Computed values

We ran r2SCAN on Ti2TaWCo8Ni4 in Fmm2 (remark: doubtful) and found that its ΔH$_{mix}$ relative to TiTaCo$_4$Ni$_2$ (Pmm2) and TiWCo$_4$Ni$_2$ (Pmm2) is 0.100 meV/atom.